Ta3 Tl1 in P4/mmm, pressurized to 1.5 GPa; PBEsol; electronic density of states near the Fermi level (within about 0.2 eV): 0.517 states/eV per atom; Fermi velocity averaged over the Fermi surface: 3.770 10⁵ m/s
Al1 Mo1 in P4/mmm; r²SCAN; mean atomic volume: 15.2 Å³ per atom
zinc-blende MgSe in F-43m; PBEsol; arithmetic mean of the Voigt and Reuss shear moduli: 15.04 GPa; Young's modulus (Voigt–Reuss–Hill average): 40.86 GPa; stiffness matrix element C11: 59.10 GPa; stiffness matrix element C12: 42.54 GPa; stiffness matrix element C44: 22.42 GPa; maximum phonon frequency at Γ (simulation cell): 314.9 cm-1
A15 V3Ge in Pm-3n, +3.6% shear strain between [001] and [110]; r²SCAN; ⟨dNN⟩: 2.437 angstrom; shortest V–neighbor distance in the first coordination shell: 2.366 angstrom; maximum first-shell V–neighbour separation r_max: 2.994 angstrom